Computed values

## isolated Bi adatom on W(110) with a 0.5 ML (2×1) overlayer of O occupying threefold hollow sites, adsorption only, no surface reaction
RPBE results
remark: the same calculation in r2SCAN+rVV10 missed its lab check
E_b = E_slab + E_atom − E_slab+atom: 2.33 eV

## individual manganese atom on otherwise adsorbate-free W₂N(001) with a tetragonal β-Mo₂N-type lattice, surface reaction allowed
DFT (PBEsol) results
remark: the same calculation in r2SCAN+rVV10 missed its lab check; it reacts with the surface, and a lower structure may well be missing; the surface is metastable, as it has a lower form
E_b = E_slab + E_atom − E_slab+atom: 4.51 eV

## a single Bi adatom on Ag(111), unreacted with the surface
RPBE results
remark: the same calculation in r2SCAN+rVV10 missed its lab check
E_b = E_slab + E_atom − E_slab+atom: 1.87 eV

## single Mg atom adsorbed on the pristine β-Si₃N₄(0001) surface, adsorption only, no surface reaction
DFT (PBEsol) results
remark: the same calculation in r2SCAN+rVV10 missed its lab check; the intact adatom is only metastable; the surface is metastable, as it has a lower form
E_b = E_slab + E_atom − E_slab+atom: 3.15 eV

## Bi/TaC(100) (single adatom, bare surface), adsorption only, no surface reaction
RPBE results
remark: the same calculation in r2SCAN+rVV10 missed its lab check
E_b = E_slab + E_atom − E_slab+atom: 2.27 eV

## lone Fe adatom on an octahedrally coordinated (1T) HfS₂ monolayer, adsorption only, no surface reaction
DFT (PBEsol) results
remark: the same calculation in r2SCAN+rVV10 missed its lab check
E_b = E_slab + E_atom − E_slab+atom: 4.67 eV

## isolated Zn_ad on H:Si(100)-(2×1) (one Si–H bond per dimer atom), adsorption only, no surface reaction
rev-vdW-DF2 results
remark: the same calculation in r2SCAN+rVV10 missed its lab check
E_b = E_slab + E_atom − E_slab+atom: 0.16 eV